## defect chalcopyrite zinc indium telluride
r2SCAN+rVV10 results
B0: 32 GPa

## HoMgNi₂As₂ [P6₃/mmc, hexagonal]
r2SCAN results
average volume per atom: 17 Å3/atom

## Mn5Co2 [R-3m], (10-17) surface
r2SCAN results
workfunction: 4.5 eV

## Ru₂TiGe [Fm3̄m, cubic]
r2SCAN results
theoretical density: 9.73 g/cm³
energy above the lowest-energy combination of other phases: -208 meV atom⁻¹
cohesive energy: 6.05 eV/atom